First-principles data

OsAl3(0001) surface [P6_3/mmc, hexagonal] by r²SCAN → work function 4.01 eV
U2Co3Si(10-12) surface [P6_3/mmc, hexagonal] by r²SCAN → work function 2.91 eV
MnFe8(001) surface [I4/mmm, tetragonal] by r²SCAN → work function 3.79 eV
pilsenite (Bi4Te3) [R-3m, rhombohedral], (10-17)-oriented surface by LDA → work function 4.35 eV